Calculations on HgMg3S3Se in R3m with PET-OMAD-S (machine-learned potential) yield an elastic stiffness coefficient c44 of 13.37 GPa, a Poisson's ratio (Hill) of 0.372, a polycrystalline longitudinal sound velocity of 4.362 km s⁻¹, a polycrystalline transverse sound velocity of 1.971 km s⁻¹ and a Debye temperature derived from elastic moduli of 229.2 K.
With HSE06, we obtain for SrSn2S3 in I4/mmm, no. 139 a median optical transition energy of 2.908 eV.
With DD-RSH-CAM, we obtain for Ca3MgF8 in Immm, no. 71 a calculated energy gap of 13.49 eV.
Calculations on B3N2As in I-4m2, no. 119 with DSH yield a calculated direct band gap of 1.980 eV.